Hf2PdAg3 (space group P4mm), Cu substituting for Pd, 1 in 4
functional: r²SCAN
remark: doubtful: the cells may be in different spin or electronic states, so their differences needn't come from the stated change
density of electronic states g(E) within roughly 0.4 eV on either side of the Fermi level: 0.338 states/eV per atom

Ir₂S₃ (diiridium trisulfide) (space group Pbcn), (010) surface plane, 12.0 Å thin film
functional: r²SCAN
⟨dNN⟩: 2.305 angstrom
separation of the film's two opposite outermost atomic planes: 11.48 angstrom
closest atom–atom distance: 2.248 angstrom

KRb4AuO2Te (space group P4/mmm)
functional: PBEsol
Hill shear modulus: 10.34 GPa
aggregate Young's modulus Y (VRH): 26.89 GPa
stiffness matrix element C11: 40.95 GPa
stiffness matrix element C12: 7.45 GPa
stiffness matrix element C13: 13.68 GPa
stiffness matrix element C33: 53.84 GPa

BaSiO₃ (barium metasilicate) (space group P2₁2₁2₁), (001) surface plane, 18.7 Å thin film
functional: HSE06
calculated Eg: 5.20 eV

Mg₃Cd₄Se₂Te₅ (space group P1), Hg substituting for Cd (site 1 of 4), site fraction 1/8
functional: PBEsol
energy of substitution: 0.52 eV

Fr₂CuF₆ (space group Fm-3m)
functional: r2SCAN+rVV10
density of electronic states g(E) within roughly 0.4 eV on either side of the Fermi level: 0.312 states/eV per atom
DOS spin polarization near EF: 99.59 %
maximum spin magnetic moment on a single atom: 0.623 μ_B

ordered Ba₀.₅Ca₀.₅Au (space group P4/mmm)
functional: MACE-MPA-0 (machine-learned potential)
ΔHf: -0.73 eV atom⁻¹

Zr₂AgIn (space group P4/mmm), (110) surface plane, 6.6 Å thin film
functional: vdW-DF-C09
density of electronic states g(E) within roughly 0.2 eV on either side of the Fermi level: 0.975 states/eV per atom

ordered In₀.₂₅Ga₀.₇₅P₀.₅As₀.₅ (space group R3m), neutral interstitial As, 48 atoms/cell
functional: HSE06
remark: doubtful
calculated width of the largest electronic gap close to EF: 0.320 eV

AlGeP (space group P3m1), (11-20) surface plane, 3.9 Å thin film
functional: LDA
remark: doubtful: it includes the strain energy of another functional's geometry
E_surf: 0.94 J/m2

Pd5Cu3 (space group Cmmm)
functional: HISS
density of electronic states g(E) within roughly 0.4 eV on either side of the Fermi level: 0.451 states/eV per atom

Cu₈Sn (space group I4/mmm)
functional: EV93
remark: doubtful
density of electronic states g(E) within roughly 0.2 eV on either side of the Fermi level: 0.275 states/eV per atom

KGeVCl6 (space group P312), (11-20) surface, 6.5 Å film
functional: r2SCAN+rVV10
VBM depth below vacuum: 6.14 eV

SmPdP (space group P6₃/mmc)
functional: HSE06
calculated Eg: 0.00 eV

ordered In₀.₅Ga₀.₅S₀.₃₇₅Se₀.₆₂₅ (space group P3m1), neutral In vacancy (site 4 of 4), relative to the pure elements, supercell of 48 atoms
functional: r2SCAN+D3(BJ)
remark: doubtful: it includes the strain energy of another functional's geometry
defect formation enthalpy ΔHf: 3.28 eV

Ti₃Nb₃GeSi₂, (10-10)-oriented slab, approximately 12 Å thick, indexed in the ordered unit cell, with Pb on the outermost Si sites
functional: optB88-vdW
electron work function: 4.38 eV